DFT results

formula & case & theory & remark & result \\
\hline
dissociation step *CH$_{3}$C(O)NC → *CH$_{3}$CO + *CN on the (111) facet of Cu & - & harmonic transition-state theory on r²SCAN+rVV10//rev-vdW-DF2 & the same calculation in rev-vdW-DF2 missed its lab check on barriers & log10 k$_{fwd}$ (s⁻¹) at 200 °C 0.9; log10 k$_{fwd}$ (s⁻¹) at 300 °C 3.0; log10 k$_{fwd}$ (s⁻¹) at 400 °C 4.5; log10(k$_{rev}$/s⁻¹) at 300 °C, per site at unit coverages 4.3 \\
the reaction Ir(MeCp)(chd)* → Ir(MeCp)* + chd* on Ir(211) & chd: 1,3-cyclohexadiene & harmonic transition-state theory on RPBE//rev-vdW-DF2 & DFT didn't follow the whole path; an earlier saddle may be higher & log10 k$_{fwd}$ (s⁻¹) at 200 °C 7.3; log10 k$_{fwd}$ (s⁻¹) at 300 °C 8.3; log10 k$_{fwd}$ (s⁻¹) at 400 °C 9.0; log10(k$_{rev}$/s⁻¹) at 300 °C, per site at unit coverages -9.5; log10 of the reactive sticking coefficient at 300 °C 0.0 \\
reaction Mo(N(CH3)2)4* → Mo(CH3NCH2)(N(CH3)2)3* + H* on Mo(110) precovered with 4.6 NH per nm² & surface cell area 1.75 nm² & harmonic transition-state theory on optB88-vdW//rev-vdW-DF2 & the same calculation in rev-vdW-DF2 missed its lab check on clean surfaces' barriers; may be too fast, as any rise to the separated fragments isn't counted & log10 k$_{fwd}$ (s⁻¹) at 200 °C 9.7; log10 k$_{fwd}$ (s⁻¹) at 300 °C 10.3; log10 k$_{fwd}$ (s⁻¹) at 400 °C 10.7; log₁₀ of the reaction probability per gas-surface collision at 300 °C, without blocking by the layer 0.0 \\
reaction Ru(chd)(CO)3* + O* → Ru(CO)3* + cyclo[CH(O)CH2CH2CHCHCH]* on Ru(0001) precovered with 5.0 O per nm² & 1.59 nm² cell, chd: 1,3-cyclohexadiene & harmonic transition-state theory on optB88-vdW//rev-vdW-DF2 & the same calculation in rev-vdW-DF2 missed its lab check on clean surfaces' barriers; the layer rearranges into a higher form than its reference, and a lower one may exist; only an estimate, as no saddle converged; may be too fast, as any rise to the separated fragments isn't counted & log10 of the forward rate constant in s⁻¹ at 200 °C, per site at unit coverages -13.7; log10 of the forward rate constant in s⁻¹ at 300 °C, per site at unit coverages -8.9; log10 of the forward rate constant in s⁻¹ at 400 °C, per site at unit coverages -5.5 \\
CH* → C* + H* on C-precovered Rh(111) (4.0 C atoms/nm²) & surface cell area 1.01 nm² & harmonic transition-state theory on rev-vdW-DF2 & this method missed its lab check on clean surfaces' barriers & log10 k$_{fwd}$ (s⁻¹) at 200 °C 0.7; log10 k$_{fwd}$ (s⁻¹) at 300 °C 2.9; log10 k$_{fwd}$ (s⁻¹) at 400 °C 4.5; log10(k$_{rev}$/s⁻¹) at 300 °C, per site at unit coverages 8.4 \\
splitting of chemisorbed SiBrI$_{3}$ into adsorbed SiI$_{3}$ and a bromine adatom on Si-terminated C54-type TiSi$_{2}$(111) & - & harmonic transition-state theory on RPBE//rev-vdW-DF2 & only an estimate, as no saddle converged; the reactant is unbound in this method, so this means little & log10 k$_{fwd}$ (s⁻¹) at 200 °C 11.0; log10 k$_{fwd}$ (s⁻¹) at 300 °C 11.2; log10 k$_{fwd}$ (s⁻¹) at 400 °C 11.4 \\
reaction Al(C2H5)2(Cp)* → Al(C2H5)2* + (Cp)* on Al-terminated γ-TiAl(110) & - & harmonic transition-state theory on r²SCAN+rVV10//rev-vdW-DF2 & the same calculation in rev-vdW-DF2 missed its lab check on barriers; no saddle was found on the path; the slab's lower magnetic state isn't used; a reactant or product has no intact minimum; further bonds break past the saddle & log10 k$_{fwd}$ (s⁻¹) at 200 °C 10.5; log10 k$_{fwd}$ (s⁻¹) at 300 °C 11.0; log10 k$_{fwd}$ (s⁻¹) at 400 °C 11.4; log10 of the reactive sticking coefficient at 300 °C 0.0 \\
H* + RuCl2(CO)3* → HCl* + RuCl(CO)3* on Al-terminated RuAl(100) & - & harmonic transition-state theory on RPBE//rev-vdW-DF2 & only an estimate, as no saddle converged & log10 of the forward rate constant in s⁻¹ at 200 °C, per site at unit coverages -7.9; log10 of the forward rate constant in s⁻¹ at 300 °C, per site at unit coverages -4.3; log10 of the forward rate constant in s⁻¹ at 400 °C, per site at unit coverages -1.8; log10(k$_{rev}$/s⁻¹) at 300 °C, per site at unit coverages 6.4 \\
the reaction Mo(NH)Cl3* → Mo(HCl)NCl2* on Mo/N-terminated β-Mo2N(001) & - & harmonic transition-state theory on optB88-vdW//rev-vdW-DF2 & the same calculation in rev-vdW-DF2 missed its lab check on barriers; the program warned about an electronic state; no saddle was found on the path & log10 k$_{fwd}$ (s⁻¹) at 200 °C -8.0; log10 k$_{fwd}$ (s⁻¹) at 300 °C -4.0; log10 k$_{fwd}$ (s⁻¹) at 400 °C -1.1 \\
reaction Ti(CH3CH(CH3)O)3(NH2)* → Ti(CH3CH(CH3)O)3* + NH2* on N/Ti-terminated TiN(100) & - & harmonic transition-state theory on optB88-vdW//rev-vdW-DF2 & the same calculation in rev-vdW-DF2 missed its lab check on barriers & log10 k$_{fwd}$ (s⁻¹) at 200 °C -3.5; log10 k$_{fwd}$ (s⁻¹) at 300 °C -0.4; log10 k$_{fwd}$ (s⁻¹) at 400 °C 1.7; log10(k$_{rev}$/s⁻¹) at 300 °C, per site at unit coverages 10.7 \\
AlH(N(CH$_{3}$)$_{3}$)* → AlH* + N(CH$_{3}$)$_{3}$* on Al/Co-terminated CoAl(110) & - & harmonic transition-state theory on optB88-vdW//rev-vdW-DF2 & the same calculation in rev-vdW-DF2 missed its lab check on barriers; further bonds break past the saddle & log10 k$_{fwd}$ (s⁻¹) at 200 °C 2.7; log10 k$_{fwd}$ (s⁻¹) at 300 °C 4.8; log10 k$_{fwd}$ (s⁻¹) at 400 °C 6.3; log10(k$_{rev}$/s⁻¹) at 300 °C, per site at unit coverages 8.3 \\
decomposition of adsorbed SiCl$_{2}$SiCl$_{3}$ to adsorbed SiCl$_{3}$ and adsorbed SiCl$_{2}$ on Ni/Si-terminated NiSi(111) & - & harmonic transition-state theory on rev-vdW-DF2 & this method missed its lab check on barriers; an earlier saddle may be higher & log10 k$_{fwd}$ (s⁻¹) at 200 °C 7.8; log10 k$_{fwd}$ (s⁻¹) at 300 °C 8.6; log10 k$_{fwd}$ (s⁻¹) at 400 °C 9.1; log10(k$_{rev}$/s⁻¹) at 300 °C, per site at unit coverages 1.5 \\